Computed values

Formula	Symmetry	Case	Method	Remark	EA [eV]	experiment
Sn₂HfSSe₅	No. 8	free-standing 2D crystal, 2 layers thick	LDA	-	5.77	-
CuAgCl₂(112̄0) surface	No. 156	film 7.9 angstroms in thickness	PBE	-	4.08	-
GaTlSeTe(1 0 0) surface	No. 127	film 8.5 angstroms in thickness	HSE06@PBE	-	4.63	-
ordered Si₀.₅Ge₀.₅(1 0 0) surface	No. 45	film thickness: 13.5 Å, termination: H	r2SCAN	-	4.18	-
In2AlP2As	P3m1	(11-20) surface, 6.2 Å film	HSE06@PBE	-	4.45	-
ilmenite-type ZnGeO₃(112̄0) surface	No. 148	film 5.0 angstroms in thickness	HSE06@PBE	-	4.70	-
tetragonal HfO₂(1 0 0) surface	-	film 7.1 angstroms in thickness	HSE06@PBE	-	1.46	HfO2 (phase not stated): electron affinity 2.5 eV
SnCdLa₂O₆(0 0 1) surface	No. 14	film 12.0 angstroms in thickness	PBEsol	-	3.62	-
CdTe	-	(10-10) film, about 12 Å thick	PBE	-	3.83	-
Sn2Se3S	-	sheet	HSE06	-	5.27	-
BiSbSTe2	C2/m	sheet, 2 layers	PBE+D3(BJ)	-	4.38	-
WZ GaAs(101̄0) surface	-	film 13.9 angstroms in thickness	PBE+D3(BJ)	-	4.01	GaAs (F-43m): electron affinity 4.07 eV (300 K)
rock-salt BaS	Fm-3m	(001) surface, 16.1 Å film	PBE	-	2.11	BaS (cubic, Fm-3m): electron affinity 0.84 eV (800 K)
ScLiS₂(112̄0) surface	No. 166	film 3.7 angstroms in thickness	PBE	-	3.36	-
MgSnAs2	R3m	(11-20) surface, 4.3 Å film	RPBE	-	3.94	-
loellingite FeAs₂(0 1 0) surface	-	film 17.6 angstroms in thickness	rSCAN	doubtful	5.11	-
AlGa₂AsSb₂(1 0 0) surface	No. 44	film 8.6 angstroms in thickness	PBE	-	4.17	-
rock-salt MgSe(0 0 1) surface	No. 225	film 8.2 angstroms in thickness	HSE06@PBE	-	3.17	-
ordered Bi₂S₁.₅Se₁.₅	No. 12	free-standing 2D crystal, 2 layers thick	PBE0@PBE	-	4.76	-
monoclinic KO₃Cl(0 1 0) surface	-	film 8.4 angstroms in thickness	r2SCAN	-	1.19	-
4H-SiC	P63mc	(10-10) surface, 8.0 Å film, hydrogen-capped	HSE06@PBE	-	1.87	-
BiNaSSe(112̄0) surface	No. 160	film 6.2 angstroms in thickness	PBE	-	3.94	-
alpha-quartz-type CO₂(0001) surface	-	film 7.7 angstroms in thickness	HSE06@PBE	-	3.05	-
PtBa₂H₆(1 1 0) surface	No. 64	film 5.4 angstroms in thickness	PBE	-	1.62	-
ordered In₀.₄Ga₀.₆P(1 0 0) surface	No. 44	film 6.0 angstroms in thickness	PBE+D3(BJ)	-	4.68	-
chalcopyrite GaCuSe₂(1 1 0) surface	No. 122	film 7.9 angstroms in thickness	PBE+D3(BJ)	-	3.86	GaCuSe2 (I-42d): electron affinity 4 eV
MgCsCl₃	-	(112̄0) surface slab, roughly 7 angstroms thick, using the ordered phase's crystallographic axes, outermost chlorine atoms replaced by iodine	PBEsol+D3(BJ)	-	2.50	-
Sc2O3	P-3m1	(0001) surface, 11.1 Å film	PBE	-	3.05	-
wolframite-type WZnO₄(0 0 1) surface	-	film 7.4 angstroms in thickness	PBE	-	5.45	-
ordered GaTe₀.₅Se₀.₅	No. 156	free-standing 2D crystal, 4 layers thick	PBE+D3(BJ)	-	4.04	-
WTiO₅(1 0 0) surface	No. 31	film 9.5 angstroms in thickness	r2SCAN	-	5.39	-
ordered WS₁.₅Se₀.₅	No. 12	free-standing 2D crystal, 1 monolayer	optB88-vdW	doubtful	3.86	-